compound	case	functional	remark	soft-mode frequency along a [cm-1]	soft-mode frequency along b [cm-1]	soft-mode frequency along c [cm-1]	soft-mode share of the ionic permittivity along a	soft-mode share of the ionic permittivity along b	soft-mode share of the ionic permittivity along c
perovskite SrZrO3 with 1 Mg for Zr and 2 La for Sr in 8 formula units	lowest arrangement found, stress-free, space group P1, pseudocubic axes a ≤ b ≤ c	DFT (LDA)	the same calculation in r2SCAN+rVV10 missed its lab check; the cell is polar, so this may be a frozen ferroelectric's response	121	159	174	0.14	0.08	0.11
perovskite SrTiO3:Bi,Na (1 Bi_Sr + 1 Na_Sr per 8 f.u.)	zero-stress geometry in P1, lowest-energy atomic arrangement found, axes chosen so that apc ≤ bpc ≤ cpc	r2SCAN+rVV10	this method missed its lab check; functionals give different space groups; the cell is polar, so this may be a frozen ferroelectric's response; its force constants are noisier than usual; omits the quantum motion that keeps real SrTiO3 non-polar	36	25	54	0.14	0.79	0.33
(001) TiO2/ZrO2 SL (anatase)	5 + 1 cation monolayers per repeat, stress-free, C2, a ≤ b along the ideal anatase cell	DFT-PBEsol	the same calculation in r2SCAN+rVV10 missed its lab check; functionals disagree on whether it's polar; the cell is polar, so this may be a frozen ferroelectric's response	216	216	339	0.27	0.27	0.36
perovskite (SrTiO3)_8 containing 4 Sr-site Ba and 4 Ti-site Zr	P1, one SQS, σij = 0, pseudocubic frame with a ≤ b ≤ c	DFT-PBEsol	the same calculation in r2SCAN+rVV10 missed its lab check; the cell is polar, so this may be a frozen ferroelectric's response; omits the quantum motion that keeps real SrTiO3 non-polar	58	108	67	0.23	0.15	0.11
Ruddlesden-Popper Sr5Ti4O13 with 1 Ba for Sr in 2 formula units	stress-free, space group Amm2, the ideal Ruddlesden-Popper cell's axes a ≤ b	r2SCAN+rVV10	this method missed its lab check; functionals disagree on whether it's polar; its symmetry isn't settled	6	6	174	0.92	0.92	0.24
perovskite BaTiO3 with 1 La for Ba and 1 Li for Ba in 8 formula units	lowest arrangement found, stress-free, space group P4mm, pseudocubic axes a ≤ b ≤ c	r2SCAN+rVV10	this method missed its lab check; the cell is polar, so this may be a frozen ferroelectric's response	33	33	79	0.94	0.94	0.21
perovskite SrTiO3 with 2 Bi for Sr and 2 Sc for Ti in 8 formula units	one quasi-random cell, stress-free, space group Cc, pseudocubic axes a ≤ b ≤ c	DFT-PBEsol	the same calculation in r2SCAN+rVV10 missed its lab check; the cell is polar, so this may be a frozen ferroelectric's response; omits the quantum motion that keeps real SrTiO3 non-polar	41	287	287	0.21	0.08	0.08
rock-salt MgO with 1 Cd for Mg in 16 formula units	stress-free, space group Im-3m, pseudocubic axes a ≤ b ≤ c	DFT (LDA)	the same calculation in r2SCAN+rVV10 missed its lab check	342	342	342	0.29	0.29	0.29
perovskite SrZrO3:Y,Nb (1 Y_Zr + 1 Nb_Zr per 8 f.u.)	most favorable arrangement found, cell and ions relaxed, space group P-1, referred to pseudo-cubic axes a ≤ b ≤ c	DFT (LDA)	the same calculation in r2SCAN+rVV10 missed its lab check	75	91	154	0.14	0.28	0.17
Ruddlesden-Popper Sr4Ti3O10 with 1 Sr replaced by Ba per 2 formula units	stress-free, space group Amm2, the ideal Ruddlesden-Popper cell's axes a ≤ b	DFT (LDA)	the same calculation in r2SCAN+rVV10 missed its lab check	73	73	186	0.17	0.17	0.23
perovskite BaZrO3 with 2 Sn for Zr in 8 formula units	one quasi-random cell, stress-free, space group Cmcm, pseudocubic axes a ≤ b ≤ c	DFT (LDA)	the same calculation in r2SCAN+rVV10 missed its lab check	116	116	115	0.26	0.26	0.24
rutile (TiO2)_12 cell with B occupying 3 of the Ti sites and 1 of the interstitial sites	lowest-energy configuration found, relaxed to zero stress, space group P1, parent rutile axes with a ≤ b	DFT-PBEsol	the same calculation in r2SCAN+rVV10 missed its lab check; the rutile cell is partly reconstructed; the rutile cell can't hold a distortion that may lower it; the cell is polar, so this may be a frozen ferroelectric's response; undoped rutile TiO2 comes out much too soft	108	137	280	0.15	0.16	0.06